Calculated properties

At the LDA level, Fe2CoNi [R3m] shows a net moment of 1.82 μB per atom. At the HSE06 level, TaNbRh6Co6Al2 [Imm2] (remark: doubtful: the cell may not be fully relaxed) shows a volume of 12.7 Å³ per atom. At the r2SCAN+rVV10 level, Ta on the vanadium site (Ta_V) in NaZr₂VF₁₁ [C2/m, no. 12] (1 in every 4 substituted) shows a net spin moment of the cell of 6 μB and a largest spin moment on one atom of 2.426 μB. According to PBEsol, RuCu₆Ni₂ [Immm, no. 71] has an energy of mixing from RuNi8 and RuCu8 in the I4/mmm structure of 39.91 meV/atom, a Poisson's ratio (Hill average) of 0.348, a longitudinal speed of sound in a polycrystal of 5.356 km/s, a transverse speed of sound in a polycrystal of 2.588 km/s and an elastic Debye temperature of 384.7 K. At the r2SCAN+SOC level, the Mg₃RhGa₂(001) surface [Immm, no. 71] (7.7 Å thick film) (remark: doubtful: it includes the strain energy of another functional's geometry) shows a surface energy of 0.78 J/m². At the PBEsol+U level, the (001) surface of SrCuInS3 [P21/m] (8.1 Å film) shows an electron affinity of 4.44 eV. At the vdW-DF-cx level, HfIrCoAl [F-43m] shows a density of states within about 0.2 eV of the Fermi level of 0.440 states/eV per atom, a mean Fermi velocity of 3.576 10⁵ m/s, a spin polarisation near the Fermi level of 28.78 % and a largest spin moment on one atom of 0.871 μB. At the r2SCAN+rVV10 level, Zr substituting for Ca in scheelite-type CaMoO4 [I41/a] (1 in 4) (remark: doubtful: the result may have an error that comes from the set-up or the analysis) shows a largest spin moment on one atom of 0.479 μB. According to HISS+SOC, a neutral vanadium-site vacancy (v_V) (site 2 of 5) in V₁₁Ir [C2/m, no. 12] (24 atoms/cell) has a density of states within about 0.4 eV of the Fermi level of 0.837 states/eV per atom. At the PBEsol level, Cd on the Zn site (CdZn) in a sheet of ZnPS₃ (1 in every 6 substituted) shows an ionization potential of 6.29 eV. At the LDA level, a neutral F interstitial in Si5C [Cmc21] (60-atom cell, C-rich) (remark: doubtful: it includes the strain energy of another functional's geometry) shows a defect formation energy of -3.54 eV. At the r2SCAN level, Y₂Pt₂Bi [P4/mbm, no. 127] shows a lattice constant a of 7.955 Å and a lattice constant c of 3.597 Å. At the r2SCAN level, SnGe4CSi2 [P1] shows a bulk modulus of 90 GPa. At the BEEF-vdW level, a neutral Au antisite on the Pd site (AuPd) in Pd₃AuP₈ [R3̄, no. 148] (24 atoms/cell) shows a density of states within about 0.4 eV of the Fermi level of 0.394 states/eV per atom. According to r2SCAN, the (11-20) surface of RbCaCl3 [R3c] (7.5 Å film) has a surface energy of 0.28 J/m². According to PET-OMAD-S (machine-learned potential), Pt7Cu2 [P-31m] has a volume of 14.3 Å³ per atom. At the HSE03 level, the (110) surface of MgPtNiAl [F-43m] (17.0 Å film) shows a density of states within about 0.2 eV of the Fermi level of 0.413 states/eV per atom. At the PET-OMAD-S (machine-learned potential) level, CsKAl₂Te₄ [C2, no. 5] (remark: doubtful: the cell and its end members may not have kept one structure) shows an energy of mixing from CsAlTe2 and KAlTe2 in the C2/c structure of 9.965 meV/atom. According to r2SCAN, a neutral K-site vacancy (VK) in K₂PtTe₂ [C2/m, no. 12] (35-site supercell, all Δμ = 0 relative to the elemental phases) has a defect formation energy of 2.49 eV. At the OFR2 level, Bi substituting for Si in CrFeSi [F-43m] (1 in 16) (remark: doubtful: the moment doesn't fit the electron count, so bands are partly filled on this k-mesh) shows a net spin moment of the cell of 0.778 μB and a largest spin moment on one atom of 0.112 μB. At the r2SCAN level, the YbCu₂Si₂(100) surface [I4/mmm, no. 139] (3.9 Å thick film) shows a work function of 3.99 eV. According to HSE06, the Tl₅BiSe₄(010) surface [C2/m, no. 12] (8.6 Å thick film) has an electron affinity of 3.38 eV. According to PBEsol, the (110) surface of Sc2RuCo [Fm-3m] (11.0 Å film) has a surface energy of 2.10 J/m². At the LDA level, N on the O site (NO) in ScGeO [P4/nmm, no. 129] (1 in every 8 substituted) (remark: doubtful: it includes the strain energy of another functional's geometry) shows a substitution energy of 3.58 eV. According to LDA, Sb on the Mg site (SbMg) (site 2 of 3) in ordered Mg₀.₆₂₅Zn₀.₃₇₅O [P2/m, no. 10] (1 in every 10 substituted) (remark: doubtful: it includes the strain energy of another functional's geometry) has a substitution energy of 7.99 eV. According to optB86b-vdW, a neutral H-site vacancy (VH) in defect wurtzite HC₂N₃ (48 atoms/cell) has a net spin moment of the cell of 1 μB and a largest spin moment on one atom of 0.482 μB. According to optB88-vdW, an atomically thin sheet of HfPt₄S₄Se₆ [C2/m, no. 12] (thickness of 2 layers) has an ionization potential of 5.50 eV. At the r2SCAN level, Cr₂Pd₂Ag₃Au [Fmmm, no. 69] shows a net moment of 1.09 μB per atom. According to PBEsol, As on the Se site (AsSe) (site 2 of 3) in a sheet of ordered MoSe₁.₅Te₀.₅ (1 in every 18 substituted) (remark: doubtful) has a work function of 5.44 eV. According to HSE06+D3(BJ), a sheet of TiVSn2S8 [P2/m] (1 layer) (remark: doubtful) has an electron affinity of 6.06 eV. At the MS-PBEl level, the W₆Mo(101) surface [I4/mmm, no. 139] (9.4 Å thick film) shows a density of states within about 0.2 eV of the Fermi level of 0.758 states/eV per atom. At the HSEsol level, a thin (101)-oriented layer of Sr₆Sb₃O₂ (thickness: approx. 15 Å, indexing: ordered cell, substitution: S for outermost O) shows a density of states within about 0.2 eV of the Fermi level of 0.453 states/eV per atom.